Cu3AgPb2Te6 [P1, triclinic], ε_[001] = +1.5%, uniaxial
functional: r2SCAN
calculated energy gap: 0.0 eV